Calculated properties

| compound | system | functional | remark | result |
|---|---|---|---|---|
| non-crystalline Ga-Zn oxide of metal composition Ga:Zn = 2:1 | O atom (bonded to 2 Ga and 2 Zn; 2.72 Å from the defect) at an O vacancy (charge 0; the missing O was bonded to 2 Ga and 1 Zn; nearest metals Ga at 1.5 Å, Ga at 1.5 Å, Zn at 2.3 Å, Ga at 2.9 Å and Ga at 3.3 Å) | HSE06 on r2SCAN geometries | such values missed their lab check; a learned potential made the glass | oxygen-17 quadrupolar coupling C_Q 3.78 MHz |
| non-crystalline In-Ga oxide of metal composition In:Ga = 1:2 | O atom (bonded to 1 In and 2 Ga; 3.26 Å from the defect) at interstitial H (charge -1; as a hydroxyl; nearest metals Ga at 2.5 Å, Ga at 2.6 Å, In at 2.9 Å, In at 3.1 Å and Ga at 3.3 Å) | DFT (r2SCAN) | such values missed their lab check; a learned potential made the glass; it may ionize in a larger cell; metals trap two of the electrons, and in HSE06 such forms are almost never as stable as charge +1 | oxygen-17 quadrupolar coupling C_Q 4.23 MHz; quadrupole asymmetry parameter η 0.55 |
| non-crystalline In-Zn oxide of metal composition In:Zn = 1:2 | O atom (bonded to 2 In and 2 Zn; 3.87 Å from the defect) at an O vacancy holding one H (charge +1; as H on metal; the missing O was bonded to 3 In and 2 Zn; nearest metals Zn at 1.9 Å, In at 2.1 Å, In at 2.5 Å, In at 2.7 Å and Zn at 2.7 Å) | DFT (r2SCAN) | such values missed their lab check; a learned potential made the glass | oxygen-17 quadrupolar coupling C_Q 4.44 MHz; quadrupole asymmetry parameter η 0.82 |
| glassy In2O3 | O atom (bonded to 4 In; 2.87 Å from the defect) at an O vacancy (charge +2; the missing O was bonded to 4 In; nearest metals In at 2.1 Å, In at 2.3 Å, In at 2.6 Å, In at 2.7 Å and In at 3.3 Å) | DFT (r2SCAN) | such values missed their lab check; a learned potential made the glass | oxygen-17 quadrupolar coupling C_Q 2.66 MHz; quadrupole asymmetry parameter η 0.76 |
| amorphous multicomponent oxide with In, Ga and Zn cations in a mole ratio of 2:3:1 | O atom (bonded to 3 In and 1 Ga at 1.98 to 2.28 Å), non-defective cell, melt-quench realization 8 | r2SCAN with semicore states | such values missed their lab check; a learned potential made the glass | oxygen-17 quadrupolar coupling C_Q -2.57 MHz |
| amorphous multicomponent oxide with In, Ga and Zn cations in a mole ratio of 1:3:2 | O atom (bonded to 1 In and 3 Ga at 1.88 to 2.39 Å), non-defective cell, melt-quench realization 8 | r2SCAN with semicore states | such values missed their lab check; a learned potential made the glass | oxygen-17 quadrupolar coupling C_Q 3.13 MHz |
| amorphous multicomponent oxide with In, Ga and Zn cations in a mole ratio of 10:1:1 | O atom (bonded to 2 In, 1 Ga and 1 Zn; 3.17 Å from the defect) at interstitial H (charge -1; as H on metal; nearest metals Zn at 1.9 Å, Ga at 2.0 Å, In at 2.1 Å, In at 3.1 Å and In at 3.1 Å) | LAK on r2SCAN geometries | such values missed their lab check; a learned potential made the glass; usually not the lowest form at this charge | oxygen-17 quadrupolar coupling C_Q 3.92 MHz |
| amorphous multicomponent oxide with In, Ga and Zn cations in a mole ratio of 2:1:3 | O atom (bonded to 1 In and 3 Zn; 2.75 Å from the defect) at an O vacancy holding one H (charge -1; as H on metal; the missing O was bonded to 3 In and 1 Zn; nearest metals In at 2.0 Å, In at 2.1 Å, Zn at 2.4 Å, Zn at 3.2 Å and Zn at 3.2 Å) | DFT (r2SCAN) | such values missed their lab check; a learned potential made the glass; it may ionize in a larger cell; metals trap two of the electrons, and in HSE06 such forms are almost never as stable as charge +1; includes a lasting rearrangement of the glass | oxygen-17 quadrupolar coupling C_Q -1.60 MHz; quadrupole asymmetry parameter η 0.58 |
| amorphous multicomponent oxide with In, Ga and Zn cations in a mole ratio of 1:4:1 | O atom (bonded to 3 Ga; 2.64 Å from the defect) at interstitial H (charge -1; as H on metal; nearest metals Ga at 1.8 Å, In at 1.9 Å, Ga at 2.2 Å, Ga at 3.2 Å and Ga at 3.3 Å) | HSE06 on r2SCAN geometries | such values missed their lab check; a learned potential made the glass; usually not the lowest form at this charge; includes a lasting rearrangement of the glass | oxygen-17 quadrupolar coupling C_Q 6.18 MHz |
| amorphous In-Ga-Zn oxide (In:Ga:Zn = 3:2:1) | O atom (bonded to 2 In and 1 Zn; 2.95 Å from the defect) at an O vacancy holding one H (charge -1; as H on metal; the missing O was bonded to 3 In; nearest metals In at 1.9 Å, In at 2.0 Å, In at 2.4 Å, In at 3.0 Å and Ga at 3.5 Å) | DFT (r2SCAN) | such values missed their lab check; a learned potential made the glass; metals trap two of the electrons, and in HSE06 such forms are almost never as stable as charge +1 | oxygen-17 quadrupolar coupling C_Q 4.37 MHz; quadrupole asymmetry parameter η 0.21 |
| non-crystalline In-Ga oxide of metal composition In:Ga = 1:5 | O atom (bonded to 3 Ga; 3.19 Å from the defect) at an O vacancy (charge +2; the missing O was bonded to 1 In and 2 Ga; nearest metals Ga at 2.5 Å, In at 2.7 Å, In at 3.4 Å, Ga at 3.6 Å and Ga at 3.7 Å) | HSE06 on r2SCAN geometries | such values missed their lab check; a learned potential made the glass; includes a lasting rearrangement of the glass | oxygen-17 quadrupolar coupling C_Q 5.53 MHz |
| non-crystalline Ga-Zn oxide of metal composition Ga:Zn = 1:2 | O atom (bonded to 1 Ga and 2 Zn; to 2 Ga and 2 Zn without the defect; 3.22 Å from the defect) at an O vacancy holding one H (charge -1; as H on metal; the missing O was bonded to 1 Ga and 2 Zn; nearest metals Zn at 1.3 Å, Zn at 2.0 Å, Ga at 2.7 Å, Ga at 3.2 Å and Ga at 3.4 Å) | HSE06 on r2SCAN geometries | such values missed their lab check; a learned potential made the glass; metals trap two of the electrons, and in HSE06 such forms are almost never as stable as charge +1; the sign means little, as η is near 1 | oxygen-17 quadrupolar coupling C_Q 3.19 MHz |